Crystal, Case, Method, Remark, Result
MeSH adsorbed on α-cristobalite SiO2(101) with 2.4 OSiMe3 and 2.4 OH per nm², "intact molecule, surface coverage 0.61 nm^-2", r2SCAN+rVV10, "distant slab atoms move, so it may depend on the cell's size; one of several forms of this termination", "shortest H-bond distance r(H···S), surface O-H donor 2.26 Å; largest change in sulfur-hydrogen bond length on adsorption 0.005 Å; largest change in sulfur-carbon bond length on adsorption 0.002 Å; largest change in carbon-hydrogen bond length on adsorption 0.000 Å"
"adsorbed GeCl4 on hydroxylated alpha-Al2O3(0001), 15.3 bridging OH/nm²", "intact molecule, surface coverage 0.73 nm^-2", r2SCAN+rVV10, -, "shortest H-bond distance r(H···Cl), surface O-H donor 2.52 Å; largest change in germanium-chlorine bond length on adsorption 0.008 Å"
hexafluoroacetylacetone (enol) adsorbed on β-Si3N4(0001) with 6.0 F and 6.0 NH per nm², "intact molecule, surface coverage 0.67 nm^-2", r2SCAN+rVV10, -, "shortest H-bond distance r(H···O), surface N-H donor 2.24 Å; largest change in carbon-fluorine bond length on adsorption 0.027 Å"
"Si(OEt)4 adsorbed on Si(100)-(2×1), with one NH2 and one H on each dimer, and every NH2 on the same side of the row", "intact molecule, surface coverage 0.85 nm^-2", r2SCAN+rVV10, -, "shortest H-bond distance r(H···O), surface N-H donor 2.11 Å; largest change in carbon-oxygen bond length on adsorption 0.017 Å; largest change in silicon-oxygen bond length on adsorption 0.014 Å"
"SiMe3(NMe2) adsorbed on hydroxylated rutile SnO2(110), with 4.7 terminal OH and 4.7 bridging OH per nm²", "intact molecule, surface coverage 0.78 nm^-2", r2SCAN+rVV10, -, "shortest H-bond distance r(H···N), surface O-H donor 1.76 Å; largest change in silicon-nitrogen bond length on adsorption 0.029 Å; largest change in carbon-nitrogen bond length on adsorption 0.016 Å"
"BuSH adsorbed on hydroxylated anatase TiO2(001), with 4.7 terminal OH per nm²", "coverage 0.78 per nm², intact", r2SCAN+rVV10, the real surface's reconstruction is left out, "shortest H-bond distance r(H···S), surface O-H donor 2.12 Å"
"acetic acid adsorbed on TiN(111), with a full layer of O in the places of the next N, and H on one O in three", "intact molecule, surface coverage 1.08 nm^-2", r2SCAN+rVV10, an idealized termination, "shortest H-bond donated by the adsorbate (O–H···O, H···acceptor distance) 1.58 Å; largest change in oxygen-hydrogen bond length on adsorption 0.044 Å; largest change in carbon-oxygen bond length on adsorption -0.032 Å; largest change in carbon-hydrogen bond length on adsorption 0.003 Å"